Crystal  Space group  System  Functional  Remark  Result
zincblende GeSi  -  point defect Mn_{Ge}, ordered structure, neutral charge state, 3 unpaired electrons  r2SCAN  rough, as its electronic state depends on the k-points  minimum principal value of the onsite force-constant tensor Φii of the manganese atom 8.4 eV/Å²; middle eigenvalue of the on-site force-constant matrix of Mn 8.4 eV/Å²; on-site force constant of Mn along the stiffest direction 11.4 eV/Å²
HfO₂ (polar orthorhombic Pca2₁) doped with Ni on 3.12% of the cation sublattice and charge-balanced by vacancies on 1.56% of O sites  -  zero stress, single Hf₃₁NiO₆₃ SQS, single domain, axis 1 ∥ long axis, axis 3 ∥ P (fluorite reference)  r2SCAN  not checked against measurements  piezoelectric tensor element e33 -1.16 C/m2; piezoelectric tensor element e31 -1.68 C/m2; piezoelectric tensor element e32 -1.37 C/m2; piezoelectric tensor element e15 -0.28 C/m2; piezoelectric tensor element e24 0.58 C/m2
the reaction MoH2(EtCp)2* + O* → MoH2(cyclo[C(CH2CH2)CHCHCHCH])(EtCp)* + OH* on Mo(110)  -  -  harmonic transition-state theory on RPBE//rev-vdW-DF2  -  log₁₀(k1/s⁻¹), forward step, per site with θ = 1 for each adsorbed reactant, T = 200 °C -13.0; log₁₀(k1/s⁻¹), forward step, per site with θ = 1 for each adsorbed reactant, T = 300 °C -8.6; log₁₀(k1/s⁻¹), forward step, per site with θ = 1 for each adsorbed reactant, T = 400 °C -5.4; log10 kb (s⁻¹ per site, unit coverages) at 300 °C 0.3
acetic acid molecule adsorbed on the bare (101̄0) surface of AlN  -  coverage 1.08 per nm², reacted: split into C2H3O2 (on Al) and H (on N), 1 O-H bond opened  RPBE-D3//r²SCAN+rVV10  not checked against measurements; other products may be lower  energy of reactive adsorption from the gas phase, negative for exothermic adsorption -4.19 eV
amorphous Al₂O₃ with 7.2×10¹⁴ OH/cm²  -  inhibitor layer of FC6H4NH2 (bound by FC6H4NH2 + OH* → C6H5NF* + H2O), simulation cell cross-section 1.11 nm²  r²SCAN+rVV10  this method missed its lab check on layers' densities and losses; one patch of a glass that a learned potential made; the full layer is unfavourable at 200 °C and 100 Pa; the slab has a lower form  differential reaction energy per molecule between coverages of 2.7 and 3.6 nm⁻² 0.34 eV; differential reaction energy per molecule between coverages of 3.6 and 4.5 nm⁻² 0.67 eV
TiSi  Pnma  isolated [010] wire in vacuum, 0.56 nm in diameter,, 6 atoms per unit cell, composition Ti₃Si₃, T = 300 K, transport along the wire axis  RPBE on rescaled r²SCAN geometries  not checked against measurements  ballistic conductance at -0.2 eV relative to the Fermi level 1.94 G₀; ballistic conductance at -0.1 eV relative to the Fermi level 1.56 G₀; ballistic conductance at +0.1 eV relative to the Fermi level 1.13 G₀; ballistic conductance at +0.2 eV relative to the Fermi level 1.51 G₀
reaction Ta(N(CH3)2)(NH)* → Ta(N(CH3)2)N* + H* on N-terminated ε-TaN(10-11)  -  -  harmonic transition-state theory on optB88-vdW//rev-vdW-DF2  the same calculation in rev-vdW-DF2 missed its lab check on barriers  log10 kf(200 °C) in s⁻¹ 6.6; log10 kf(300 °C) in s⁻¹ 7.9; log10 kf(400 °C) in s⁻¹ 8.9; log10 kb (s⁻¹ per site, unit coverages) at 300 °C -0.1
Si  Fd3̄m  Frank partial at the edge of an interstitial-type faulted loop, Burgers vector 1/3⟨111⟩, line along ⟨110⟩, fault plane (111), core structure: 5/7 ring, with every atom fourfold, dipole array with cores 19 Å apart  dielectric-dependent r²SCAN hybrid on r²SCAN geometries  the same calculation in HSE06 missed its lab check  E_HOMO − E_VBM(bulk), with bulk Eg = 1.14 eV 0.18 eV; lowest unoccupied state above the bulk valence band maximum, for a bulk band gap of 1.14 eV 0.78 eV
BN  F4̄3m  point defect Naᵢ  DD-RSH-CAM  the carriers may be the host's own; a lower state may be missing; this method missed its lab check on levels  no-phonon line energy for hole trapping by the defect in charge state 0 5.27 eV; relaxation energy for hole capture in charge state 0 1.64 eV; avg. phonon energy (h⁺ capture at q = 0) 84 meV; lower bound on the Huang–Rhys factor S for hole capture in charge state 0 19.4; classical energy barrier for hole capture by multiphonon emission at charge 0 2.01 eV; emission maximum assuming radiative hole capture by a center of charge 0 3.63 eV
intermediate species in the vapor-phase ligand exchange of TaI₅ with Al(CH₃)₃ producing Ta(CH₃)I₄ and Al(CH₃)₂I  -  2S+1 = 1, both reactant-side and product-side bonds present  r²SCAN-D4//ωB97X-D3(BJ)  not checked against measurements  ΔH_298 with respect to the isolated reactants -47.9 kJ mol⁻¹
thermal ALD cycle Ni(CH₂CHCH₂)₂ → purge → SiHCl₃ → purge → H₂ → purge for NiSi₂ on the Si-terminated (111) surface of NiSi₂  -  doses: 10 Pa for 2 s then 100 Pa for 10 s then 100 Pa for 10 s, with 5 s purges  a mean-field microkinetic model on r²SCAN+rVV10//rev-vdW-DF2 (worse than guessing on published processes)  this model missed its lab check; growth from the precursor alone may be false; the model has no sink for the precursor's carbon, so any that stays limits growth; saturation is unsure, as dense layers rebuild the surface; no growth of NiSi2, with solid C favoured; that may be false, as this functional puts deposition too far uphill; not yet steady  net Ni deposition per ALD cycle at 200 °C 0.075 atoms/nm²; net Si deposition per ALD cycle at 200 °C 0.00 atoms/nm²
H₂O precursor or reactant on a fluorinated monoclinic HfO₂(1̄11) surface with 18.3 fluorine atoms per nm²  -  non-dissociative adsorption, θ = 0.76 nm⁻²  r²SCAN+rVV10  the surface is metastable, as it has a lower form; a bond of the surface opens  E_def,surf 0.53 eV; adsorbate preparation energy 0.04 eV; ΔE_int of the deformed adsorbate and slab -1.75 eV; E_ads,nl (nonlocal dispersion part of the adsorption energy) -0.16 eV; change in zero-point energy upon adsorption 0.13 eV; highest harmonic vibrational frequency of the adsorbate 3788 1/cm